M05 gives copper metavanadate [P-1, No. 2] a net magnetization of 0.11 μB per atom.
HSE06 gives ordered EuCuSi0.5Ge0.5 [P-6m2, No. 187] (lattice parameters set to Ca2Cu2SiGe values) (remark: doubtful: it relaxed to a cell whose proportions differ from the given one's by over 8%) a net magnetization of 2.30 μB per atom.
HSE06 gives AuAgTi [I4mm, No. 107] a net magnetization of 0.22 μB per atom.
SOGGA predicts that Cu2Ge3O8 [C2/m] (remark: not the ground state) has a net magnetization of 0.15 μB per atom.
HSE06 predicts that ZnMn3N antiperovskite has a net magnetization of 2.29 μB per atom.
PBEsol gives Ni3Pt3Co3WMn2 [P-1, No. 2] a net magnetization of 0.88 μB per atom.
PBEsol+SOC gives MoFr2OCl5 [I4mm, No. 107] a net magnetization of 0.11 μB per atom.
rVV10 gives V2STe3 [P-3m1] a net magnetization of 0.26 μB per atom.
PBEsol predicts that manganese(II) telluride [Cmc21, No. 36] (under biaxial strain of -2.4% in the (100) plane) has a net magnetization of 0.00 μB per atom.
rMS-RPBEl gives half-Heusler CoMnTe a net magnetization of 1.33 μB per atom.
LDA gives In2FeMn [P4/mmm, No. 123] a net magnetization of 1.20 μB per atom.
r2SCAN gives L12 Ni3Mn [Pm-3m] (on the lattice of Ni3Pd) a net magnetization of 1.40 μB per atom. Experiment gives unstrained Ni3Mn (Cu3Au type, Pm-3m) a saturation moment per atom of 1.1 μB (0 K, ordered).
r2SCAN+SOC predicts that FeV [Pm-3m] (remark: doubtful) has a net magnetization of 0.39 μB per atom. Experimentally, it has a saturation moment per atom of 0.49 μB (CuZn type, 0 K, ordered state).
HSEsol gives infinite-layer NiLaO2 (under biaxial strain of -1.6% in the (001) plane) (remark: doubtful) a net magnetization of 0.24 μB per atom.
LDA predicts that 1T-manganese diselenide [P-3m1, No. 164] (under biaxial strain of +2.25% in the (0001) plane) has a net magnetization of 0.95 μB per atom. In the lab, MnSe2 (P-3m1) shows a saturation moment per atom of 1.3 μB (monolayer, film, approximate, MBE-grown on GaSe-seeded GaAs).
r2SCAN+rVV10 predicts that nickel mononitride [F-43m, No. 216] (lattice parameters set to MnN values) has a net magnetization of 0.00 μB per atom.